Simulation summary

When gaseous ReCp(CO)2(PF3) is calculated with PBE0-D3(BJ), the shortest Re-C distance (centre to ligand) is 1.906 Å, the longest Re-C distance (centre to ligand) is 2.302 Å, the Re-P distance (centre to ligand) is 2.209 Å, the intrinsic atomic orbital charge on the central Re is 0.36 e and the Bader charge on the central Re is 1.02 e.
When gaseous ReCp(CO)2(py) (py: pyridine) is calculated with PBE0-D3(BJ), the shortest Re-C distance (centre to ligand) is 1.885 Å, the longest Re-C distance (centre to ligand) is 2.320 Å, the Re-N distance (centre to ligand) is 2.130 Å, the intrinsic atomic orbital charge on the central Re is 0.59 e and the Bader charge on the central Re is 1.21 e.